Simulation summary

According to r2SCAN+rVV10, the reaction Y-O + H2O → Y-OH + H-O of one molecule with one Y-O bond in amorphous Y2O3 (at one 2.18 Å bond picked as typical, with the attacked Y bonded to 6 O, and the leaving O to 5 Y at angles of 85°, 103°, 118° and 150° to the bond, in the product) (remark: a learned potential made the glass; other bonds change too; the molecule falls apart with no barrier; the attacked bond doesn't fully break) has a Bader charge on the attacked Y atom of 2.18 e, a partial charge (Bader) on the leaving O of -1.43 e, a Bader charge on the O atom of the molecule of -1.40 e and a Bader charge of the transferred hydrogen of 0.63 e.